Computed values

We ran LDA on α-CsCl(110) surface (5.6 Å thick film) and found that its surface energy is 0.23 J/m².

We ran PBEsol on AgAl(112̄0) surface (R3̄m) (7.3 Å thick film) and found that its mean distance to the nearest neighbour is 2.717 Å, its distance between the film's outermost nuclei is 5.775 Å and its shortest distance between two atoms is 2.686 Å.

When a Sb_Pt× center in pyrite-type PtSb₂ (Pa3̄) (24-atom host supercell, Sb-rich regime) is calculated with PBE (remark: doubtful: it includes the strain energy of another functional's geometry), the defect formation energy is 2.03 eV.

When Ba₂Mg₃Zr₂Co₂ (P2/m) is calculated with PET-OMat-S (machine-learned potential), the volume is 25.5 Å³ per atom.

When an Y_La center in tetragonal LaC₂ (on 1 of 8 sublattice sites) is calculated with PBEsol, the lattice constant a is 3.859 Å, the lattice constant c is 6.483 Å, the mean distance from the doped site to its 10 nearest neighbours is 2.687 Å and the change in volume per atom is -2.247 %.

When scheelite ZrGeO₄(001) surface (5.3 Å thick film) is calculated with optB88-vdW, the electron affinity is 4.06 eV.

We ran r²SCAN on nitratine (NaNO₃) (R3̄c) and found that its lattice constant a is 5.075 Å and its lattice constant c is 16.39 Å. In the lab, it shows a = 5.071, c = 16.818 Å (calcite type (NaNO3 structure), hexagonal cell, 296 K).

When CrCS(100) surface (Pmn2₁) (5.8 Å thick film) is calculated with PBEsol (remark: doubtful: the cells may differ in a second way, such as a distortion that only some of them made, so their differences needn't come from the stated change), the work function is 5.04 eV.

When SrCa₃ (Pm3̄m) is calculated with PBE, the density is 1.911 g/cm³, the mean distance to the nearest neighbour is 3.997 Å, the mean distance from Sr to its 12 nearest neighbours is 3.997 Å and the mean distance from Ca to its 12 nearest neighbours is 3.997 Å.

When a Hᵢ× center in Y₂ScAlO₆ (P6̄m2) (supercell of 30 atoms) is calculated with SCAN, the calculated widest gap near the Fermi level is 1.797 eV and the calculated gap between filled and empty levels is 1.145 eV.

We ran LDA on half-Heusler MnNiAs(110) surface (6.0 Å thick film) and found that its work function is 4.55 eV.

When a neutral N interstitial in Hf2CSn MAX phase (P63/mmc) (32-atom cell, from the pure elements) is calculated with LAK (remark: doubtful: it includes the strain energy of another functional's geometry), the defect formation energy is 0.36 eV.